Simulation summary

BN (boron nitride), interstitial molybdenum diffusion, hexagonal, q=+2, unpaired electrons: 2
functional: r2SCAN
remark: this method missed its lab check
migration energy barrier Em within the (0 0 1) plane: 1.72 eV

(110)-oriented brownmillerite-type Ca2MnAlO5 surface, top layer a half layer of Mn, then CaO
functional: r2SCAN
direction-averaged surface stress (tensile positive): 0.2 N/m

alpha-trisilicon tetranitride [P31c, No. 159], arsenic interstitial (As_i)
functional: HSE06
remark: further charges may be stable
acceptor ionization energy (0/−): 3.41 eV
(0/−) level's depth below the conduction band minimum: 2.72 eV
(−/2−) level relative to the valence band maximum: 4.96 eV
(−/2−) level's depth below the conduction band minimum: 1.17 eV
(2−/3−) level relative to the valence band maximum: 5.10 eV
(2−/3−) level's depth below the conduction band minimum: 1.03 eV

(21-30)-oriented Cs2Mo3As3 surface [P-6m2, No. 187], top layer As, then As (out of MoAs), Cs (out of CsMo), Mo, CsMo (out of CsMoAs), Cs, CsAs (out of CsAs2) and Mo
functional: r2SCAN+rVV10
workfunction: 2.67 eV

BAs (boron monoarsenide), interstitial germanium diffusion, zinc-blende, q=+2
functional: RPA+ on r2SCAN's orbitals
remark: In r2SCAN a form with the displaced host atom further from the guest, or the host further rearranged, lies up to 0.7 eV below the lowest compact form; this method missed its lab check
3D migration barrier: 1.74 eV

(001)-oriented Eu2CdAs2 surface [Cmc2_1, No. 36], top layer Cd, then As
functional: r2SCAN+rVV10
workfunction: 3.77 eV

(010)-oriented Ca2FeSbO6 surface [P2_1/c, No. 14], top layer 2 O, then Ca, from the bulk band edges
functional: HSE06
electron affinity: 3.85 eV

(100)-oriented HfTeSe surface [C2/m, No. 12], top layer Te, then Se
functional: r2SCAN+rVV10
E_surf: 0.16 J/m²

Li4Ta3NbO12 [R3, No. 146], neutral oxygen vacancy defect (VO), site 9b at 0.05 0.34 0.61, O-rich
functional: r2SCAN
formation energy without structural relaxation: 6.84 eV
change in total magnetization: 0.0 Bohr magnetons

delafossite silver gallate [R-3m, No. 166], silicon substituting for gallium (SiGa)
functional: DD-RSH-CAM
remark: further charges may be stable
(+/0) level relative to the valence band maximum: 2.60 eV
donor ionization energy (+/0): 0.04 eV

Na2MoCl6 [R-3, No. 148]
functional: r2SCAN+U+rVV10
single-layer total magnetization: 2 μB per formula unit
layer thickness between outermost atomic planes: 2.78 angstrom
lattice strain on going from bulk to free-standing monolayer: 0.2 %
bulk layer spacing d: 5.62 angstrom
shortest distance between atoms in adjacent layers: 3.64 angstrom

β-trilithium phosphate [Pmn2_1, No. 31], carbon substituting for oxygen (CO), site 4b at 0.21 0.69 0.4
functional: r2SCAN with HSE06 band edges
unpaired electron count at charge -2: 0.00

Ni1−xPdx (x = 0.508) [Fm-3m, No. 225], randomly substituted solid solution
functional: r2SCAN
mean abs. μ_spin in Pd spheres: 0.26 Bohr magnetons
mean abs. μ_spin in Ni spheres: 1.00 Bohr magnetons

Y2OS2 [P2_1/c, No. 14], zirconium substituting for yttrium (ZrY), site 4e at 0.08 0.14 0.32
functional: HSE06
remark: further charges may be stable
(+/0) level relative to the valence band maximum: 2.93 eV
donor ionization energy (+/0): 0.65 eV

(10-11)-oriented Ba5V3O12F apatite surface, top layer a half layer of O, then Ba, a half layer of O and O, from the bulk band edges
functional: HSE06
electron affinity: 0.98 eV

Ca8AsP3I4 [R-3m, No. 166], praseodymium substituting for calcium (PrCa), site 6c at 0 0 0.27
functional: HSE06
remark: further charges may be stable; 4f levels left out
(+/0) level relative to the valence band maximum: 2.11 eV
donor ionization energy (+/0): 0.15 eV